Compound, Space group, System, Method, Remark, Formation enthalpy [eV]
Ga2Al2N3P, Pmm2, "neutral Al-on-Ga antisite (next to 4 N), 32-atom cell, from the pure elements", DFT-PBEsol, doubtful: it includes the strain energy of another functional's geometry, -1.71
WSiC2, P3m1, "neutral C_W defect (site 2 of 2), 32-atom cell, from the pure elements", vdW-DF-cx, doubtful: it includes the strain energy of another functional's geometry, 1.66